germanium disulphide, 2D slab by PBE+SOC => electron affinity χ 4.30 eV
GeBiSbTe4, 2D slab, uniaxial ΔL/L0 = -2% along the in-plane direction orthogonal to a shortest lattice vector by PBE (remark: doubtful) => electron affinity χ 4.78 eV